DFT results

Calculations on the initial uptake of RuO4 after the inhibitor bis(dimethylamino)dimethylsilane (100 Pa; a layer with a one-molecule gap in each cell wherever it stays, which leaves SiOCH with none) on Ru(0001) (bare) versus SiOCH, represented by methylated amorphous SiO<sub>2</sub> with 2.8 Si–CH<sub>3</sub> and 1.4 OH per nm² (precursor at 10 Pa) with transition-state theory on rev-vdW-DF2//r2SCAN+rVV10 (no better than guessing on published processes) (remark: this method missed its lab check on sticking probabilities; first steps on ideal surfaces, not a film's selectivity; one patch of a glass that a learned potential made; the slab may have a lower form; this approach missed its lab check on selectivity; uptake on Ru(0001) may be too high; uptake on SiOCH may be too low) yield a log10 uptake rate on Ru(0001) minus log10 uptake rate on SiOCH at 150 °C of 13.8, a log10 uptake rate on Ru(0001) minus log10 uptake rate on SiOCH at 250 °C of 11.9 and a log10 uptake rate on Ru(0001) minus log10 uptake rate on SiOCH at 350 °C of 10.6.